First-principles data

## α-MoB2 (P6/mmm)
MS2 results
density of states within about 0.2 eV of the Fermi level: 0.511 states/eV per atom
mean Fermi velocity: 6.274 10⁵ m/s

## cubic tantalum monoboride (Fm-3m)
AM05 results
elastic constant C44: 131.0 GPa
Poisson's ratio (Hill average): 0.232
longitudinal speed of sound in a polycrystal: 6.142 km/s
transverse speed of sound in a polycrystal: 3.627 km/s
elastic Debye temperature: 525.3 K

## hexagonal In3AuPt2Y3 (P-62m)
DFT-PBEsol results
formation energy: -0.95 eV/atom

## tetragonal Bi2NiRuHf2 (I-42d)
DFT-PBEsol results
lowest optical phonon at the zone centre (negative if imaginary): 66.02 cm⁻¹

## ilmenite-type ZnGeO3 (R-3), +3% shear strain between [1-100] and [0001]
DFT-r2SCAN results
remark: doubtful
hole mass (harmonic mean over directions): 2.322 m_e

## rhombohedral tungsten(VI) oxide (R-3c), in the unit cell of IrO3
GW (G0W0 from HSE06) results
theoretical band gap: 2.76 eV
experiment: unstrained WO3 (phase not stated): band gap = 2.7 eV (indirect, approximate)

## orthorhombic CuMo (Pmma)
vdW-DF3-opt1 results
formation energy: 0.22 eV/atom

## hexagonal Bi2Si3O9 (P63/m), under an applied pressure of 6 GPa
DFT-PBEsol results
volume: 12.7 Å³/atom